Computed values

r2SCAN meta-GGA run on AlNbO4 [F-43m], at 4 GPa finished: lowest zone-center optical phonon frequency (negative if imaginary) = -106.0 1/cm, mean electronic dielectric constant ε_∞ = 2.225, zero-frequency electronic refractive index (directional average) = 1.492, birefringence (n_e − n_o) = 0.000
r2SCAN meta-GGA run on Sn5Si7 [P3m1] (remark: doubtful) finished: κ_L along the c axis at 300 K = 6.984 W/mK, isotropic average of the lattice thermal conductivity tensor at 300 K in the absence of isotopic disorder = 18.90 W/mK
PBEsol+D3(BJ) run on rhombohedral zinc monoxide [R3m, No. 160], uniaxially strained by +3% along [0001] finished: total energy per atom referenced to zero strain = 3.494 meV per atom, uniaxial stress σ (positive in tension) = 3.991 GPa
PET-OMat-S (machine-learned potential) run on monoclinic Ga3In2Bi3Sb2 [C2, No. 5] finished: E_f = -0.02 eV atom⁻¹
PET-OMAD-S (machine-learned potential) run on monoclinic Ga4Si3GeTe4 [Cm, No. 8] (remark: doubtful: it includes the strain energy of another functional's geometry) finished: E_f = -0.19 eV atom⁻¹
SOGGA run on cubic Hf3TaN [Pm-3m, No. 221] finished: V/N = 16.9 Å^3/atom
rVV10 run on SiSSe [C2/m] (remark: without LO-TO splitting) finished: highest Γ-point phonon frequency = 539 1/cm
HSE06 hybrid DFT run on rhombohedral Y2VCu3 [R-3m, No. 166] finished: computed energy band gap = 0.00 eV
SevenNet-0 (machine-learned potential) run on orthorhombic Na2PdClBr3 [Amm2, No. 38] (remark: without LO-TO splitting) finished: highest Γ-point phonon frequency = 295 1/cm
GGA-PBEsol run on tetragonal TbRu2B2 [I4/mmm, No. 139] finished: unit-cell edge length a = 3.884 angstrom, c-axis lattice parameter = 9.192 angstrom, ρ_calc = 9.168 g cm⁻³, average nearest-neighbor distance = 2.293 angstrom, minimum first-shell distance around Tb = 3.009 angstrom, distance from terbium to the furthest atom in its first coordination sphere = 3.133 angstrom
PET-OMat-S (machine-learned potential) run on tetragonal ScNb2Zn [P4/mmm, No. 123] (remark: doubtful: the cell is unstable against strain in DFT) finished: shear modulus (VRH average) = 34.82 GPa, Hill-averaged Young's modulus = 94.96 GPa, elastic constant C11 = 146.0 GPa, elastic constant C12 = 134.9 GPa, elastic constant C13 = 83.94 GPa, elastic constant C33 = 154.1 GPa
r2SCAN meta-GGA run on W3Ta8Mo [Immm], at 4 GPa finished: unit-cell edge length a = 4.573 angstrom, unit-cell parameter b = 6.476 angstrom, c-axis lattice parameter = 13.68 angstrom, ρ_calc = 17.17 g cm⁻³, average nearest-neighbor distance = 2.778 angstrom, minimum first-shell distance around W = 2.782 angstrom
HSE06 hybrid DFT run on L21 TiFe2Sn, shear strain of +1.8% between the [001] and [110] directions finished: lowest zone-center optical phonon frequency (negative if imaginary) = 237.8 1/cm
HSE06 hybrid DFT run on β-tin germanium finished: computed energy band gap = 0.00 eV
r2SCAN meta-GGA run on orthorhombic Rb2PdS2 [Immm, No. 71], uniaxially strained by +0.5% along [100] finished: V/N = 26.6 Å^3/atom
GGA-PBEsol run on cubic ScAg2Zn [Fm-3m, No. 225] finished: computed energy band gap = 0.00 eV